Calculated properties

When AgPb(BF4)F2 (P1) is calculated with r2SCAN+rVV10, the hole mass (at 5° from b) is 2.5 m_e, the hole mass (at 18° from [01−1]) is 27 m_e and the hole mass (at 8° from the normal to the bc plane) is 38 m_e.